{"compound": "Cr4Se8Sn", "space_group": "#166", "method": "r2SCAN meta-GGA", "DOS at EF with SOC [per eV per atom]": 0.38}